First-principles data

1. amorphous InGaZnO4, Ga atom (bonded to 4 O; to 6 O without the defect; 2.34 Å from the defect) at an O vacancy (charge +2; the missing O was bonded to 3 In and 1 Ga; nearest metals In at 2.1 Å, Ga at 2.3 Å, In at 2.5 Å, In at 3.0 Å and Ga at 3.3 Å): HSE06 on r²SCAN geometries (remark: such values missed their lab check; a learned potential made the glass; includes a lasting rearrangement of the glass) nuclear quadrupole coupling constant C_Q of ⁷¹Ga -21.1 MHz